## Ca2Bi2Se5 (P-3m1, trigonal)
r2SCAN results
calculated minimum direct band gap: 1.39 eV
calculated Eg (with SOC): 0.74 eV

## Sr2YSbO6 (P21/c)
HSE06 results
calculated minimum direct band gap: 5.93 eV
calculated Eg (with SOC): 5.87 eV

## Li4Fe3Ti3Nb2O16 (P1, triclinic)
HSE06 results
calculated minimum direct band gap: 1.68 eV

## TaNbO2N2 (P21, monoclinic)
HSE06 results
calculated minimum direct band gap: 3.06 eV
calculated Eg (with SOC): 2.87 eV

## Pb2GeTeSe2 (P3m1)
HSE06 results
calculated minimum direct band gap: 0.89 eV
calculated Eg (with SOC): 0.49 eV

## cubic BAs
HSE06 results
calculated minimum direct band gap: 4.11 eV
calculated Eg (with SOC): 1.75 eV
experimental value: smallest direct gap 4.12 eV (298 K, ellipsometry), band gap 1.82 eV (zincblende)

## Mg2CdZnS4 (I-42m)
r2SCANh results
calculated minimum direct band gap: 3.53 eV
calculated Eg (with SOC): 3.51 eV
ρ: 3.28 g/cc
E_hull (compound itself excluded from the hull): 22 meV atom⁻¹

## Zn2AlO2N (Cmc21, orthorhombic)
HSE06 results
calculated minimum direct band gap: 3.34 eV